Calculated properties

HSE06 run on ordered Cu₂Cd₀.₅Hg₀.₅SnSe₂Te₂ [Amm2, no. 38], on the lattice of Cu4ZnHgSn2Se4Te4 finished: calculated band gap = 0.34 eV
SOGGA11 run on TiWMoCo [Imm2] finished: volume = 15.0 Å³ per atom